Computed values

SbNO2F6 (Cmmm), at 4 GPa / HSE06+D3 / calculated energy gap: 6.1 eV
SnHgPb2TeSe3 (Pm) / hybrid DFT (HSE06) / calculated energy gap: 0.0 eV
6H-silicon carbide (P6_3mc), +3.6% shear strain between [11-20] and [1-100] / DFT (LDA) (remark: doubtful: the result may have an error that comes from the set-up or the analysis) / conduction-band effective mass: 0.42 m_e [lab value: unstrained SiC (6H, P63mc): electron mass = 0.61 m_e]
ScTe2 (Immm), +1.5% uniaxial strain along [010] / MS-B86bl / calculated energy gap: 0.0 eV
Ni2PtFeCo2 (P4mm) / PBEsol+DMFT / calculated energy gap: 0.0 eV
WSnAg2O6 (R3) / CHGNet 0.3.0+D3(BJ) (machine-learned potential) / lowest optical phonon frequency at Γ (imaginary shown as negative): 59.95 cm⁻¹
RuW4Nb2Ta (R-3m) / MACE-MPA-0 (machine-learned potential) / lowest optical phonon frequency at Γ (imaginary shown as negative): 102.7 cm⁻¹
Cs5AuO2Se (P4/mmm) / MACE-MPA-0 (machine-learned potential) / ΔH_f: -1.1 eV atom⁻¹
BiTl3Te4 (I4/mmm) / TM (remark: doubtful: it includes the strain energy of another functional's geometry) / ΔH_f: -0.2 eV atom⁻¹
MoAs2 (C2/m), -1% biaxial strain in the (010) plane / PET-MAD-S 1.6 (machine-learned potential) / strain energy per atom: 2.541 meV atom⁻¹ / average in-plane stress (σ_xx + σ_yy)/2 (tensile > 0): -2.514 GPa
Ga3HgIr4 (P4/mmm) / PET-MAD-S 1.6 (machine-learned potential) / C44: 67.75 GPa / Poisson's ratio (Hill): 0.359 / speed of sound (longitudinal, polycrystalline): 4.161 km s⁻¹ / v_t (polycrystal): 1.952 km s⁻¹ / Debye temperature from elastic constants: 267.0 K
MoRu2VN4 (P3m1) / WC / density of states N(E) averaged over approximately E_F ± 0.2 eV: 0.691 states/eV per atom